First-principles data

near-interface C_Si defect in SiO2/4H-SiC(11-20), 2.1 Å deep in the a-SiO2 layer measured from interface 2, bonded to 4 O by TASK (remark: one site in one model; includes a wider rearrangement of the stack; its rebonding leaves an atom further out short of a bond; involves a charge that breaks a bond of the interface's own; not converged with the cell's size; its depth differs with its charge; the same calculation in HSE06 missed its lab check) -> (-1/-2) charge transition level above the VBM of 4H-SiC 1.71 eV